At the HSE level, Ba4P2O (I4/mmm) shows a calculated minimum direct energy gap of 1.30 eV.

At the r²SCAN level, Li2Nd3In4 (C2/m) shows an average volume per atom of 26 Å^3/atom.